compound, symmetry, theory, result
cubic TiTaFe2, "Fm-3m, #225", r2SCAN, partial DOS of Ti 3d states at E_F per eV and Ti atom 0.32; partial DOS of Ta 5d states at E_F per eV and Ta atom 0.47; partial DOS of Fe 3d states at E_F per eV and Fe atom 0.43
trigonal Zr4Sn2CN, "P-3m1, #164", r2SCAN, wavelength at the reflectance minimum 620 nm; dip reflectivity R_dip 46 %
tetragonal Cd3BeS4, "I-42m, #121", r2SCAN, electron mass m* in the basal (ab) plane 0.21 m_0; effective mass of electrons along the crystallographic c axis 0.23 m_0
HfCo6Ga6, Immm, r2SCAN, mean atomic volume 13.3 Å³/atom
triclinic C2H8Cl2N4O2Zn, "P-1, #2", r²SCAN+rVV10, number of 2p electrons per nitrogen atom in filled states 4.2; normalized first moment of the occupied N 2p projected density of states about the VBM -4.75 eV; number of 1s electrons per hydrogen atom in filled states 0.5; normalized first moment of the occupied H 1s projected density of states about the VBM -7.17 eV; number of 3p electrons per chlorine atom in filled states 5.7; normalized first moment of the occupied Cl 3p projected density of states about the VBM -1.18 eV
CsYGeSe3, P21/m, HSE06, calculated VBM–CBM gap 1.52 eV
tetragonal Sc2MgGeC, "P4/mmm, #123", r2SCAN, Mg quadrupolar coupling magnitude 24.4 MHz; highest-frequency Mg NQR line 7.33 MHz; main component V_zz of the EFG tensor at Ge -0.91 ×10²¹ V/m²; electric field gradient asymmetry η at the germanium nucleus 0.00; Ge quadrupolar coupling magnitude 4.32 MHz; highest-frequency Ge NQR line 0.720 MHz
monoclinic BiOsSe, "P2_1/c, #14", HSE06, "calculated smallest direct band-gap energy E_g,dir 1.44 eV; calculated band gap in the presence of spin-orbit coupling 1.05 eV; calculated smallest direct gap including spin–orbit coupling (SOC) 1.24 eV"
monoclinic SrMn(AsO4)2, "C2/m, #12", r²SCAN+U, Pugh's ratio B/G 1.45; longitudinal wave speed c_L 5.55 km s⁻¹; transverse wave speed c_T 3.32 km s⁻¹; v_m 3.68 km s⁻¹; θ_Debye 464 K; minimum lattice thermal conductivity 1.2 W/mK
hexagonal LaScO3, "P6_3/mmc, #194", r2SCAN, dE_g/dP 7.5 meV/GPa; calculated volumetric deformation potential of the energy gap -1.11 eV; calculated slope of the minimum direct gap vs. ln(V/V_0) -2.06 eV; bulk modulus of elasticity 148 GPa
CuNbO3, Pnma, r2SCAN, electron mass parallel to the a-axis 0.49 m_0; electron effective mass along b 0.57 m_0; effective mass of electrons along the crystallographic c axis 0.80 m_0
orthorhombic YMg7Ni5, "Imm2, #44", r2SCAN, wavelength at the reflectance minimum 520 nm; dip reflectivity R_dip 52 %